DFT results

| formula | space group | theory | bulk modulus [GPa] |
|---|---|---|---|
| AgPd2W | P4/mmm | EAM (force field) | 127 |
| CdN2Ta | P4/mmm | DFT (PBEsol) | 253 |
| Hf2PtS4Se2 | P3m1 | HSE06+D3(BJ) | 50 |
| NbNi6Al | P-6m2 | SevenNet-l3i5 (machine-learned potential) | 220 |